Calculated properties

PET-MAD-S 1.6 (machine-learned potential) gives monoclinic Mg2AgZn2Hg in C2/m, No. 12 (remark: doubtful: the cell and its end members may not have kept one structure) an energy of mixing from Mg2AgZn3 and Mg2AgHg3 in the R-3m structure of -6.436 meV/atom.